First-principles data

crystal & system & functional & remark & result \\
\hline
the gas-phase addition RuOF4 + SiH2Cl2 → Ru(SiH2ClO)ClF4 & - & ωB97X-D3(BJ) & spin-contaminated; a species has a lower, rearranged form & Si–Cl distance in the product (broken bond) 3.50 angstrom; Mayer bond order of the broken Si-Cl bond in the product 0.00; new Ru–Cl bond length in the product 2.42 angstrom; Mayer bond order of the new Ru-Cl bond in the product 0.63; new Si–O bond length in the product 1.61 angstrom; Mayer bond order of the new Si-O bond in the product 1.22 \\
the first transition state in the aqueous cleavage of the Si-Cl bond of Si(SiH3)3-Cl (a cluster model of silicon after a halogen's etch) by HF & 4 further explicit waters, etchant at 1 mol/L, associative path; at this point: Si-F forms and H transfer & B3LYP-D4/C-PCM & - & Si(central)–Cl(leaving) bond length 2.214 angstrom; imaginary-mode frequency νi (magnitude) 151 cm-1; r(Si–F, forming) 2.421 angstrom; angle of the bond being formed to the leaving-group bond 177 degrees \\
reactant complex (RC) for the ligand-exchange reaction MoH₃Cl + SiH₄ → MoH₄ + SiH₃Cl in the gas phase & triplet & ωB97X-D3(BJ) & - & r_Si–Cl (bond formed during the reaction) 4.87 angstrom; Mayer bond index of the Si-Cl bond that the reaction creates 0.03 \\
the gas-phase oxidative addition CuCp + SiH2Cl2 → Cu(SiH2Cl)CpCl & - & ωB97X-D3(BJ) & a species has a lower, rearranged form; the bond is only partly broken in the product & Si–Cl distance in the product (broken bond) 2.46 angstrom; Mayer bond order of the broken Si-Cl bond in the product 0.42; new Cu–Si bond length in the product 2.29 angstrom; Mayer bond order of the new Cu-Si bond in the product 0.57; new Cu–Cl bond length in the product 2.13 angstrom; Mayer bond order of the new Cu-Cl bond in the product 0.76 \\
reactant complex (RC) for the ligand-exchange reaction CoCl₂ + SiH(CH₃)₃ → CoHCl + SiCl(CH₃)₃ in the gas phase & quartet & ωB97X-D3(BJ) & - & r_Si–Cl (bond formed during the reaction) 3.80 angstrom; Mayer bond index of the Si-Cl bond that the reaction creates 0.00 \\
transition state for the gas-phase protolysis reaction SiCl₂(OCH₃)₂ + CH₃OH → SiCl(OCH₃)₃ + HCl & singlet path & ωB97X-D3(BJ) & - & Si···Cl separation in the bond undergoing cleavage 2.45 angstrom; Mayer bond index of the breaking Si···Cl bond 0.62; H···O separation in the bond undergoing cleavage 1.00 angstrom; Mayer bond index of the breaking H···O bond 0.80; length of the developing silicon–oxygen bond 1.83 angstrom; Mayer bond order between the bond-forming Si and O atoms 0.71 \\
vapor-phase ligand metathesis of SiH₂I₂ with Al(CH₃)₂Cl giving SiHClI₂ and AlH(CH₃)₂ & - & ωB97X-D3(BJ) & - & length of the newly formed Si–Cl bond in the first product 2.03 angstrom; Mayer bond order of the first product's new silicon–chlorine bond 1.21; Hirshfeld stockholder charge on the first product's silicon atom 0.25 e; interatomic distance R(Al-H) of the newly created bond in the second product 1.59 angstrom; Mayer bond index for the Al-H bond formed in the second product 0.94; Hirshfeld partial charge q(Al) in the second product 0.55 e \\
reactant complex of the gas-phase oxidative addition Ru(cod)(CO)2 + SiH2Cl2 → Ru(SiH2Cl)(cod)Cl(CO)2 & singlet; cod: 1,5-cyclooctadiene & ωB97X-D3(BJ) & - & silicon–chlorine distance for the bond that the reaction cleaves 2.06 angstrom; Mayer bond index of the Si-Cl bond that the reaction cleaves 1.02; r_Ru–Si (bond formed during the reaction) 3.19 angstrom; Mayer bond index of the Ru-Si bond that the reaction creates 0.11; r_Ru–Cl (bond formed during the reaction) 2.60 angstrom; Mayer bond index of the Ru-Cl bond that the reaction creates 0.33 \\
reactant complex (RC) for the ligand-exchange reaction RhCl₃ + SiH₂Cl₂ → RhHCl₂ + SiHCl₃ in the gas phase & singlet & ωB97X-D3(BJ) & - & r_Si–Cl (bond formed during the reaction) 3.04 angstrom; Mayer bond index of the Si-Cl bond that the reaction creates 0.07 \\
the transition state of the gas-phase ligand exchange TaH(CH3)3Cl + SiH4 → TaH2(CH3)3 + SiH3Cl & singlet path & ωB97X-D3(BJ) & - & length of the developing silicon–chlorine bond 2.22 angstrom; Mayer bond order between the bond-forming Si and Cl atoms 0.77 \\
transition structure for formation of SnH₂Cl₂ and SiH₃Cl via gas-phase ligand exchange of SnHCl₃ with SiH₄ & singlet path & ωB97X-D3(BJ) & - & length of the developing silicon–chlorine bond 2.44 angstrom; Mayer bond order between the bond-forming Si and Cl atoms 0.56 \\
gas-phase silylation TS for CoCl₂ + Si₂H₆ → Co(SiH₃)Cl + SiH₃Cl & quartet path & ωB97X-D3(BJ) & - & length of the developing silicon–chlorine bond 2.29 angstrom; Mayer bond order between the bond-forming Si and Cl atoms 0.68 \\